Computed values

PBEsol predicts that ordered Ga0.2Al0.8N (R3m, rhombohedral) has an electron band mass of 0.38 m₀.
r2SCAN predicts that Ca2AgCuAs2 (P-6m2) (remark: doubtful: the gap is so narrow that the bands may be inverted) has an electron band mass of 0.35 m₀.
HSE06 gives BaSrS2O6 (R-3, rhombohedral) an electron band mass of 1.55 m₀.
AM05 gives In2Ga4PAs5 (Pmm2, orthorhombic) (remark: doubtful: the gap is so narrow that the bands may be inverted) an electron band mass of 0.02 m₀.
vdW-DF2 gives TiSiO4 (Cmmm, orthorhombic) an electron band mass of 0.92 m₀.
PBEsol+D4 predicts that AlB4N5 (R3m, rhombohedral) has an electron band mass of 0.50 m₀.
optB88-vdW gives Sr2CdP2 (Cmc2_1, orthorhombic) an electron band mass of 0.14 m₀.
r2SCAN gives LiCuGa2SeS3 (Cm, monoclinic) an electron band mass of 0.22 m₀.